Task: estimate the transition-state theory on rev-vdW-DF2//r2SCAN+rVV10 result for the reaction [C2H6N]* + Ru(acac)2(CO)2 → [C2H6N]Ru(acac)2(CO)* + CO (Ru(acac)2(CO)2 = bis(acetylacetonato)dicarbonylruthenium) at a full inhibitor layer of bis(dimethylamino)dimethylsilane (bound by SiMe2(NMe2)2 → SiC4H12N* + C2H6N*; 1.1 per nm²) on clean (100) surface of TiN (1.78 nm² cell, gas at 10 Pa) (remark: not checked against measurements; a structure isn't fully relaxed; from a constrained structure, not a true saddle; the true top may be higher; with estimated vibrations).
Answer: log10 of the site-normalised net rate (s⁻¹) at 150 °C, parallel reactions not considered -24.4, log10 of the site-normalised net rate (s⁻¹) at 250 °C, parallel reactions not considered -20.8 and log10 of the site-normalised net rate (s⁻¹) at 350 °C, parallel reactions not considered -18.2

Task: estimate the transition-state theory on rev-vdW-DF2//r2SCAN+rVV10 result for the reaction C2H2N3* + H2O → triazole + OH* at a full inhibitor layer of 1,2,4-triazole (bound by triazole → C2H2N3* + ½ H2; 5.4 per nm²) on bare Cu(111) surface (1.48 nm² cell, gas at 10 Pa) (remark: r2SCAN+rVV10 missed its lab check on layers' densities and losses; an upper limit; from a constrained structure, not a true saddle; includes a rearrangement of the surface; other bonds change too; the loss may only thin the layer; with estimated vibrations).
Answer: log10 of the site-normalised net rate (s⁻¹) at 150 °C, parallel reactions not considered 0.8, log10 of the site-normalised net rate (s⁻¹) at 250 °C, parallel reactions not considered 1.5, log10 of the site-normalised net rate (s⁻¹) at 350 °C, parallel reactions not considered 1.8 and log10 of the site-normalised net rate (s⁻¹) at 450 °C, parallel reactions not considered 2.1

Task: estimate the transition-state theory on r2SCAN+rVV10 result for the reaction [C6H6N]* + HfCp2Me2 → Me* + [C6H6N]Hf(C5H5)2Me* (HfCp2Me2 = bis(cyclopentadienyl)dimethylhafnium) at a full inhibitor layer of aniline (bound by aniline → C6H6N* + ½ H2; 2.7 per nm²) on bare W(110) surface (1.48 nm² cell, gas at 10 Pa) (remark: not checked against measurements; from a constrained structure, not a true saddle; its electronic state is in doubt; the product can fall back, so it assumes a further step that takes 1 s; with estimated vibrations).
Answer: log10 of the site-normalised net rate (s⁻¹) at 150 °C, parallel reactions not considered -1.3, log10 of the site-normalised net rate (s⁻¹) at 250 °C, parallel reactions not considered -4.3 and log10 of the site-normalised net rate (s⁻¹) at 350 °C, parallel reactions not considered -6.3

Task: estimate the transition-state theory on r2SCAN+rVV10 result for the reaction O-H* + Hf(NMe2)4 → O-Hf(NMe2)3* + HNMe2 (Hf(NMe2)4 = tetrakis(dimethylamido)hafnium) at a full inhibitor layer of aniline (bound by aniline + OH* → C6H6N* + H2O; 4.6 per nm²), less one molecule per cell, on hydroxylated monoclinic HfO2(-111), with 2.3 terminal OH and 2.3 bridging OH per nm² (1.31 nm² cell, gas at 10 Pa) (remark: not checked against measurements; a higher saddle may lie on the way; from a constrained structure, not a true saddle; with estimated vibrations).
Answer: log10 of the site-normalised net rate (s⁻¹) at 150 °C, parallel reactions not considered -42.0, log10 of the site-normalised net rate (s⁻¹) at 250 °C, parallel reactions not considered -35.6 and log10 of the site-normalised net rate (s⁻¹) at 350 °C, parallel reactions not considered -31.3

Task: estimate the transition-state theory on optB88-vdW//r2SCAN+rVV10 result for the reaction [C2H3O2]* + HfI4 → I* + [C2H3O2]HfI3* at a full inhibitor layer of acetic acid (bound by AcOH → C2H3O2* + ½ H2; 7.6 per nm²), less one molecule per cell, on bare Ru(0001) surface (1.57 nm² cell, gas at 10 Pa) (remark: not checked against measurements; a higher saddle may lie on the way; from a constrained structure, not a true saddle; the top may be a constrained point on the way into the layer; with estimated vibrations).
Answer: log10 of the site-normalised net rate (s⁻¹) at 350 °C, parallel reactions not considered -2.6

Task: estimate the transition-state theory on r2SCAN+rVV10 result for the reaction [C7H18NO2Si]* + Ru(tmm)(CO)3 → [C7H18NO2Si]Ru(tmm)(CO)2* + CO (Ru(tmm)(CO)3 = tricarbonyl(trimethylenemethane)ruthenium) at a full inhibitor layer of (3-aminopropyl)triethoxysilane (bound by APTES + H* → SiC7H18NO2* + C2H6O; 0.7 per nm²) on methylated amorphous SiO2 with 2.8 Si-CH3/nm² and 1.4 OH/nm² (model of SiOCH) (1.45 nm² cell, gas at 10 Pa) (remark: not checked against measurements; an unconfirmed saddle; one patch of a glass that a learned potential made; the slab may have a lower form; with estimated vibrations).
Answer: log10 of the site-normalised net rate (s⁻¹) at 150 °C, parallel reactions not considered -15.4, log10 of the site-normalised net rate (s⁻¹) at 250 °C, parallel reactions not considered -12.6 and log10 of the site-normalised net rate (s⁻¹) at 350 °C, parallel reactions not considered -10.6